First-principles data

Crystal & Symmetry & System & Theory & Remark & Result \\
\hline
diamond cubic Si & Fd-3m & Au on Si's site next to N on Si's site, charge -1, spin 1/2, about Cs symmetry, nucleus: Si with 3 Si at 2.31 to 2.35 Å and 1 Au at 2.38 Å, 2.38 Å from the atom with the most spin, mean of 2 alike & r2SCAN on HSE06 geometries & - & local spin population from Voronoi analysis 0.181 electrons \\
4H-carborundum & P6$_3$mc & indium replacing silicon, 4H polytype, charge 0, spin 1/2, on the hexagonal site of Si, about C1 symmetry, nucleus: Si with 4 C at 1.86 to 1.89 Å, 5.01 Å from the atom with the most spin & DFT-HSE06 & - & local spin population from Voronoi analysis 0.011 electrons; s-orbital spin population in the atom's PAW sphere -0.002 electrons; p contribution to the site's PAW-sphere spin magnetisation 0.004 electrons; d-orbital spin population in the atom's PAW sphere 0.008 electrons \\
α-quartz silicon dioxide & - & defect pair of a hydrogen interstitial defect and phosphorus replacing silicon, charge +1, spin 1/2, about C1 symmetry, nucleus: P with 3 O at 1.51 to 1.55 Å, part of the defect and with the most spin & DD-PBE0 on HSE06 geometries & this charge is never the stable one & local spin population from Voronoi analysis 0.615 electrons \\
monoclinic HfO2 & P21/c & interstitial Ta, charge 0, spin 1/2, about C1 symmetry, nucleus: Hf with 7 O at 2.03 to 2.26 Å, 5.19 Å from the atom with the most spin & DFT-HSE06 & - & local spin population from Voronoi analysis 0.006 electrons; d-orbital spin population in the atom's PAW sphere 0.006 electrons \\
β-trisilicon tetranitride & P6$_3$/m & defect pair of a hydrogen interstitial defect and carbon replacing silicon, charge 0, spin 1/2, about Cs symmetry, nucleus: Si with 4 N at 1.72 to 1.77 Å, 2.72 Å from the atom with the most spin, mean of 2 alike & r2SCAN on HSE06 geometries & this charge is never the stable one & local spin population from Voronoi analysis 0.009 electrons \\